DFT results

AuBiPdPt in F-43m, neutral Bi vacancy defect (VBi), relative to the pure elements, supercell of 32 atoms by PET-OMAD-S (machine-learned potential) → E_form 1.2 eV
BaIrRhSn2 in P4/nmm, neutral antisite Ir on the Rh sublattice (IrRh), relative to the pure elements, supercell of 30 atoms by MS-PBEl (remark: doubtful: it includes the strain energy of another functional's geometry) → E_form 0.6 eV
Co2CuTi in P4/mmm, neutral Co vacancy defect (VCo), relative to the pure elements, supercell of 32 atoms by DFT (PBEsol) → E_form 1.6 eV
BiCa4NSe in Cmcm, neutral H interstitial defect (H_{i}), relative to the pure elements, supercell of 28 atoms by r2SCAN+SOC (remark: doubtful: it includes the strain energy of another functional's geometry) → E_form 0.9 eV
ordered ZrCuGe0.5Si0.5Sb in P-4m2, neutral Si vacancy defect (VSi), relative to the pure elements, supercell of 32 atoms by DFT-LDA (remark: doubtful: it includes the strain energy of another functional's geometry) → E_form 1.8 eV
BiIn2Te in R-3m, neutral antisite Bi on the In sublattice (BiIn), relative to the pure elements, supercell of 28 atoms by DFT (PBEsol) → E_form 0.1 eV
Pd9TiY2 in P4/mmm, neutral Pd vacancy defect (VPd) (site 2 of 4), relative to the pure elements, supercell of 24 atoms by DFT (PBEsol) → E_form 1.6 eV
Hf3SnO8 in C2/m, neutral Hf vacancy (site 1 of 2), 36-atom cell, from the pure elements by DFT (PBEsol) → E_form 17.7 eV
Co2In4Sc3 in P-6, neutral antisite Co on the Sc sublattice (CoSc), relative to the pure elements, supercell of 27 atoms by r2SCAN meta-GGA → E_form 2.4 eV
Mn5Nb6Ru in Immm, neutral Nb vacancy defect (VNb) (next to 6 Mn, 6 Nb and 2 Ru), relative to the pure elements, supercell of 24 atoms by DFT (PBEsol) → E_form 3.3 eV
La2Rh4AlGe3 in P-4m2, neutral Ge vacancy (4-fold site), 30-atom cell, from the pure elements by PET-OMAD-S (machine-learned potential) → E_form 1.7 eV
As2BaNa4 in R-3m, neutral As vacancy defect (VAs), relative to the pure elements, supercell of 28 atoms by HSE06 hybrid DFT (remark: doubtful: it includes the strain energy of another functional's geometry) → E_form 3.4 eV
CsKZnSn in P21/m, neutral Sn-on-Zn antisite, 32-atom cell, from the pure elements by r2SCAN+D3(BJ) → E_form 0.3 eV
AlCo3Sc2 in R-3m, neutral B interstitial defect (B_{i}), relative to the pure elements, supercell of 24 atoms by PET-OMat-S (machine-learned potential) → E_form 0.4 eV
CsLaIn2Br6 in R3, neutral La-on-In antisite (site 1 of 2), 40-atom cell, from the pure elements by PET-OMat-S (machine-learned potential) → E_form -1.1 eV
CoCN2 in P63/mmc, neutral N-on-C antisite, 32-atom cell, from the pure elements by r2SCAN+rVV10 (remark: doubtful: it includes the strain energy of another functional's geometry) → E_form 1.3 eV
CoGeTe in Pbca, neutral interstitial Ge (Ge_{i}), relative to the pure elements, supercell of 24 atoms by r2SCAN meta-GGA → E_form 3.7 eV
B6TaTi2 in P-31m, neutral Ti vacancy defect (VTi), relative to the pure elements, supercell of 54 atoms by DFT (PBEsol) → E_form 4.0 eV
BaMg2P2 in I4/mmm, neutral Mg vacancy defect (VMg), relative to the pure elements, supercell of 45 atoms by DFT (PBEsol) → E_form 2.9 eV
AlCNNb in P3m1, neutral Al vacancy defect (VAl), relative to the pure elements, supercell of 36 atoms by DFT (PBEsol) → E_form 2.5 eV
GeSi4Sn in P-3m1, neutral interstitial Ge (Ge_{i}), relative to the pure elements, supercell of 36 atoms by DFT (PBEsol) → E_form 2.4 eV
ordered ZnS0.125Se0.875 in P3m1, neutral Se vacancy defect (VSe) (site 1 of 7), relative to the pure elements, supercell of 48 atoms by MS0 (remark: doubtful: it includes the strain energy of another functional's geometry) → E_form 3.8 eV
Fe8MnPdPt2 in Pm, neutral N interstitial defect (N_{i}), relative to the pure elements, supercell of 24 atoms by WC (remark: not the ground state; doubtful: it includes the strain energy of another functional's geometry) → E_form -1.7 eV
ordered ZnS0.75Se0.25 in Cm, neutral S vacancy defect (VS) (site 5 of 6), relative to the pure elements, supercell of 32 atoms by r2SCAN meta-GGA → E_form 4.1 eV